First-principles data

HfZrO$_4$ (space group Pc), scandium incorporated on the hafnium sublattice complexed with the oxygen vacancy, polar orthorhombic phase, alternating Hf/Zr (001) layers, charge state +2, S = 1/2, O site coordinated by 2 Hf and 1 Zr (average distance 2.11 Å), approximately C1 symmetry
functional: DD-PBE0 on HSE06 geometries
net spin on all the Hf atoms: 0.00 electrons
net spin on all the O atoms: 1.04 electrons
net spin on all the Sc atoms: -0.01 electrons
net spin on all the Zr atoms: -0.03 electrons

baddeleyite-type HfO$_2$, titanium incorporated on the hafnium sublattice complexed with interstitial lithium, q = -1, S = 1, approximate C1 symmetry
functional: r2SCAN on HSE06 geometries
net spin on all the Hf atoms: 0.17 electrons
net spin on all the Li atoms: 0.04 electrons
net spin on all the O atoms: 0.29 electrons
net spin on all the Ti atoms: 1.50 electrons